Simulation summary

[BLYP] Mo4VGeSi2 [I4/mcm], (1 0 1) slab, film thickness 10.8 Å (remark: doubtful: it includes the strain energy of another functional's geometry): surface energy = 1.43 J/m2
[LDA] Al2Ir3Mn [P-3m1], (10-10) slab, film thickness 14.7 Å (remark: doubtful: it includes the strain energy of another functional's geometry): surface energy = 2.72 J/m2
[PBEsol] FeF2 [C2/m], (1 1 0) slab, film thickness 9.2 Å (remark: not the ground state): surface energy = 0.28 J/m2
[r²SCAN+SOC] V2NbTa2C5 [I4/mmm], (110) surface, 8.7 Å film: surface energy = 1.40 J/m2